{"formula": "C-type (bixbyite) In₂O₃(111) without adsorbates", "case": "surface In atom (bonded to 5 O; 0.9 Å below the surface's top heavy atom; one of 12 alike)", "xc": "PBEsol ΔSCF on r2SCAN+rVV10 geometries", "remark": "its calibration, in a metal, may not carry over", "vacuum-referenced In 3d5/2 core-level binding energy calibrated against one experimental peak [eV]": 449.50}
{"formula": "bare amorphous InGaZnO₄ substrate", "case": "surface In atom (bonded to 3 O, and to C of the adsorbate; 0.6 Å below the adsorbate-free surface's top heavy atom) beside reacted AlMe3 (split into C2H6Al (on O and Zn) and CH3 (on In)), surface coverage 0.86 nm⁻²", "xc": "PBEsol ΔSCF on r2SCAN+rVV10 geometries", "remark": "its lab check passed, but had no case like this; one small patch, and a learned potential made the glass; its calibration, in a metal, may not carry over; other products may be lower", "In 3d5/2 core-level binding energy (CLBE, from the surface's pre-adsorption vacuum level, aligned to one measured peak) [eV]": 449.99}
{"formula": "bare InP(110)", "case": "surface In atom (bonded to 3 P, and to O of the adsorbate; 0.5 Å below the adsorbate-free surface's top heavy atom) beside intact adsorbed acetic acid, coverage 0.68 per nm²", "xc": "r2SCAN ΔSCF on r2SCAN+rVV10 geometries", "remark": "its lab check passed, but had no case like this; its calibration, in a metal, may not carry over", "In 3d5/2 core-level binding energy (CLBE, from the surface's pre-adsorption vacuum level, aligned to one measured peak) [eV]": 449.32}